{"compound": "Pr5Si4", "space_group": "P41212", "system": "(110)-oriented surface", "method": "r2SCAN meta-GGA", "E_surf [J/m^2]": 1.0}
{"compound": "La3Pt8Au", "space_group": "R3m", "method": "r2SCAN meta-GGA", "particle elongation (Gibbs–Wulff construction)": 1, "ECS flatness": 1.136, "Wulff area fraction of the main facet family [%]": 23, "average surface energy γ_avg of the Wulff particle [J/m^2]": 1.38, "energy of formation for a particle 5 nanometres in size [eV per atom]": -0.819, "degree of sphericity of the equilibrium crystal habit": 0.95}
{"compound": "Rb16CoFe15F48", "space_group": "Fmmm", "method": "r2SCAN+U", "bulk modulus B0 [GPa]": 73}
{"compound": "MgAl5", "space_group": "P6/mmm", "method": "r2SCAN+rVV10", "ΔEf [eV per atom]": 0.1}